DFT results

We ran bond-order (force field) on Zn₃CdTe₄ (space group #215) and found that its ΔE_mix vs. F-43m ZnTe and F-43m CdTe is 3.573 meV per atom.